DFT results

Cu3PSe3S [Cm] by r2SCAN+rVV10 => bulk modulus 80 GPa
indium hafnium nitride InHf4N3 [P63/mmc, hexagonal] by r2SCAN => shear modulus μ 122 GPa, modulus of elasticity 303 GPa
Ta6CN2 [P-31m, trigonal] by r2SCAN => E_form -0.9 eV per atom
barium dysprosium copper telluride BaDyCuTe3 [Cmcm, orthorhombic] by r2SCAN+rVV10 => E_form -1.5 eV per atom
NdCu9Sn4 [I4/mcm] by r2SCAN => V/N 16 A^3/atom
tetragonal LaBiOS2(001) by r2SCAN+rVV10 => surface energy γ 0.3 J/m2
TiPdGe [Pnma] by r2SCAN => bulk modulus 165 GPa
Sm2Ta2O7Cl2 [C2/m, monoclinic] by r2SCAN (remark: 4f moments left out) => magnetization M 0.0 μ_B/atom
LiSr2Fe2N3 [C2/c], (101) surface by r2SCAN => surface energy γ 1.0 J/m2
zinc indium tin phosphide ZnIn2SnP4 [I-42m, tetragonal] by a search for surface states (r2SCAN) (remark: may differ on a face or cut of like energy) => theoretical band gap narrowing due to unoccupied surface states 0.21 eV, theoretical extent of occupied surface states into the band gap 0.00 eV, theoretical part of the energy gap Eg taken up by surface states 0.21 eV
rhodium sulfide Rh17S15 [Pm-3m, cubic], (111) surface plane by r2SCAN => surface energy γ 1.4 J/m2
Y-Sn compound YSn2 [Cmcm, orthorhombic] by PBEsol => bulk modulus 66 GPa
calcium aluminum silicide Ca2Al3Si [R-3m, rhombohedral] by r2SCAN => mass per unit volume 2.60 g/cc, signed distance to the hull of all other phases (positive above) 33 meV/atom, cohesive energy of the solid 3.64 eV per atom, density of states at the Fermi energy 0.38 per eV per atom
Y5In2O [Pnma] by r2SCAN+rVV10 => shear modulus μ 34 GPa, modulus of elasticity 86 GPa
TbSnGe [Cmcm] by r2SCAN+rVV10 => V/N 24 A^3/atom
barium scandium protactinium oxide Ba2ScPaO6 [Fm-3m, cubic] by HSE06 => theoretical Eg 5.4 eV